DFT results

We ran r²SCAN+rVV10 on Ir1 Os1 Si1 Y1 (space group F-43m, cubic) and found that its modulus of rigidity (G) is 65 GPa and its modulus of elasticity is 175 GPa.